## In5Sn3Ta4S8 (space group P3m1)
r2SCAN+rVV10 results
density: 7.31 g/cm³
energy above competing phases: 43 meV/atom
cohesive energy: 4.86 eV/atom
states at Fermi level: 0.27 per eV per atom

## Li4NH (space group P3m1)
DFT-r2SCAN results
density: 1.08 g/cm³
energy above competing phases: 72 meV/atom

## KBH4 (space group P-4m2)
DFT-r2SCAN results
density: 1.25 g/cm³
energy above competing phases: 68 meV/atom
cohesive energy: 3.12 eV/atom
experiment: KBH4 (Fm-3m): density = 1.17 g/cm³

## SrIn4I6 (space group P4/mnc)
r2SCAN+rVV10 results
density: 5.15 g/cm³
energy above competing phases: 46 meV/atom
cohesive energy: 2.80 eV/atom

## chalcopyrite AgAlSe2 (space group I-42d)
r2SCAN+rVV10 results
density: 5.01 g/cm³
energy above competing phases: -39 meV/atom
cohesive energy: 3.79 eV/atom
experiment: density = 5.07 g/cm³ (chalcopyrite, X-ray)

## Th2Ir6B3 (space group Pmm2)
DFT-PBEsol results
density: 17.19 g/cm³
states at Fermi level: 0.52 per eV per atom

## HgF2 (space group P63mc)
r2SCAN+D4 results
density: 9.36 g/cm³
energy above competing phases: 51 meV/atom

## SrB2S4 (space group R3c)
DFT-r2SCAN results
density: 2.52 g/cm³
energy above competing phases: 17 meV/atom
cohesive energy: 4.80 eV/atom

## Hg2InNbF6 (space group R3)
DFT-r2SCAN results
density: 6.06 g/cm³
energy above competing phases: 27 meV/atom
cohesive energy: 3.89 eV/atom

## Mg2SbI (space group I-42d)
DFT-PBEsol results
density: 3.47 g/cm³

## Nb6NiPd (space group Pm-3)
r2SCAN+rVV10 results
density: 8.99 g/cm³
energy above competing phases: 50 meV/atom
cohesive energy: 6.36 eV/atom
states at Fermi level: 1.00 per eV per atom

## ScTi2O3 (space group P-62m)
r2SCAN+rVV10 results
density: 4.89 g/cm³
energy above competing phases: 209 meV/atom
cohesive energy: 6.65 eV/atom
states at Fermi level: 0.34 per eV per atom

## W2BeB (space group Amm2)
DFT-r2SCAN results
density: 14.91 g/cm³
energy above competing phases: -52 meV/atom
cohesive energy: 6.86 eV/atom
states at Fermi level: 0.37 per eV per atom

## WMoO6 (space group Pm)
r2SCAN+D4 results
density: 6.24 g/cm³
energy above competing phases: 52 meV/atom

## BiClF2 (space group R3m)
optB86b-vdW results
density: 6.37 g/cm³

## NaB2P2 (space group Pmm2)
DFT-PBEsol results
density: 2.09 g/cm³
states at Fermi level: 0.25 per eV per atom

## Sn4Sb3 (space group R-3m)
r2SCAN+rVV10 results
density: 6.87 g/cm³
energy above competing phases: 3 meV/atom
cohesive energy: 3.19 eV/atom
states at Fermi level: 0.31 per eV per atom

## KWO2N (space group C2/c)
r2SCAN+rVV10 results
density: 4.99 g/cm³
energy above competing phases: 50 meV/atom
cohesive energy: 5.74 eV/atom

## Ti2FeC (space group I4mm)
DFT-PBE results
density: 5.66 g/cm³
energy above competing phases: 64 meV/atom
cohesive energy: 6.41 eV/atom
states at Fermi level: 0.14 per eV per atom

## KNb4O5F (space group P4/mmm)
DFT-r2SCAN results
density: 5.83 g/cm³
energy above competing phases: -25 meV/atom
cohesive energy: 6.33 eV/atom
states at Fermi level: 0.18 per eV per atom

## ScZrON (space group P4/mmm)
DFT-r2SCAN results
density: 5.95 g/cm³
energy above competing phases: 157 meV/atom
cohesive energy: 6.83 eV/atom
states at Fermi level: 0.40 per eV per atom

## Li2HfF6 (space group P-31m)
rev-vdW-DF2 results
density: 5.08 g/cm³
energy above competing phases: -23 meV/atom

## Ba3N (space group P63/mcm)
r2SCAN+D3 results
density: 3.95 g/cm³
energy above competing phases: -1 meV/atom
states at Fermi level: 0.68 per eV per atom

## Li2LuPd2 (space group I4/mmm)
DFT-r2SCAN results
density: 7.69 g/cm³
energy above competing phases: 68 meV/atom
cohesive energy: 3.67 eV/atom
states at Fermi level: 0.32 per eV per atom